Simulation summary

tetragonal LiRhIrSi2 (P4/nmm) / r2SCAN meta-GGA / density: 7.65 g/cm³ / energy above competing phases: 40 meV/atom / states at Fermi level: 0.41 per eV per atom